Simulation summary

Mg3GeC2N6 (space group C2/m, No. 12); optB88-vdW (remark: doubtful: it includes the strain energy of another functional's geometry); E_mix (ref. MgCN2 and MgGeN2, both R-3m) 167.9 meV/atom